First-principles data

rev-vdW-DF2 gives the reaction SiH3Cl* → SiH3* + Cl* on Si-terminated CoSi2(111) precovered with 1.3 iPr-amd per nm² (1.49 nm² cell, iPr-amd: N,N'-diisopropylacetamidinate) (remark: this method missed its lab check on clean surfaces' barriers) an activation energy (Ea) relative to the adsorbed reactant state of 0.84 eV, a reverse reaction barrier with respect to separately adsorbed products of 1.54 eV and an energy of the activated complex relative to the reactant in the gas phase of 0.46 eV.